Formula  Space group  Case  Method  Remark  Result
α-quartz SiO₂  -  P substitutional on Si (PSi), spin-polarized, total moment 0 μB at charge state +1 and 1 μB at charge state 0  DD-r2SCAN  one charge is never the lowest (negative U); from an extrapolated curve; such values missed their lab check  reorganization energy in charge state 0, from the optimized geometry of charge state +1 4.69 eV; Huang–Rhys factor S for relaxation in charge state 0 from the geometry of charge state +1 100
4H-SiC  -  B substitutional on Si (BSi), h configuration on the Si sublattice, M(q = 0) = 1 μ_B, M(q = -1) = 0 μ_B  DD-r2SCAN  from an extrapolated curve; such values missed their lab check  reorganization energy in charge state 0, from the optimized geometry of charge state -1 0.72 eV; Huang–Rhys factor S for relaxation in charge state 0 from the geometry of charge state -1 15
monoclinic HfO₂  P2₁/c  Ir substitutional on Hf (IrHf), spin-polarized, total moment 0 μB at charge state -5 and 1 μB at charge state -6, not the lowest-energy structure but a metastable one at charge state -5  HISS  the same atoms are lower as another defect; an unsure charge correction; such values missed their lab check  reorganization energy in charge state -5, from the optimized geometry of charge state -6 1.48 eV; Huang–Rhys factor S for relaxation in charge state -5 from the geometry of charge state -6 50; accepting-mode phonon energy ħΩ for charge state -5, along the -5/-6 configuration coordinate 26 meV; accepting-mode phonon energy ħΩ for charge state -6, along the -5/-6 configuration coordinate 21 meV
α-GaN  -  H–vacancy defect pair (Hᵢ–V(N)), spin-polarized, total moment 0 μB at charge state +2 and 1 μB at charge state +1  HISS  one charge is never the lowest (negative U); from an extrapolated curve; such values missed their lab check  reorganization energy in charge state +1, from the optimized geometry of charge state +2 1.08 eV
c-Si  -  Sn–Pt defect pair (SnSi–PtSi), spin-polarized, total moment 0 μB at charge state +2 and 1 μB at charge state +1  HISS  such values missed their lab check  reorganization energy in charge state +2, from the optimized geometry of charge state +1 0.15 eV; Huang–Rhys factor S for relaxation in charge state +2 from the geometry of charge state +1 11; accepting-mode phonon energy ħΩ for charge state +2, along the +2/+1 configuration coordinate 14 meV; reorganization energy in charge state +1, from the optimized geometry of charge state +2 0.17 eV; Huang–Rhys factor S for relaxation in charge state +1 from the geometry of charge state +2 12; accepting-mode phonon energy ħΩ for charge state +1, along the +2/+1 configuration coordinate 14 meV
beta-Si₃N₄  P6₃/m  vacancy–Mg defect pair (VN–MgSi), at the N site with 3 Si neighbors (average distance 1.73 Å), spin moment 0 μB in the +1 charge state and 1 μB in the 0 charge state  DD-r2SCAN  one charge is never the lowest (negative U); such values missed their lab check  reorganization energy in charge state +1, from the optimized geometry of charge state 0 1.80 eV; Huang–Rhys factor S for relaxation in charge state +1 from the geometry of charge state 0 54; accepting-mode phonon energy ħΩ for charge state +1, along the +1/0 configuration coordinate 30 meV; reorganization energy in charge state 0, from the optimized geometry of charge state +1 2.17 eV; Huang–Rhys factor S for relaxation in charge state 0 from the geometry of charge state +1 51; accepting-mode phonon energy ħΩ for charge state 0, along the +1/0 configuration coordinate 40 meV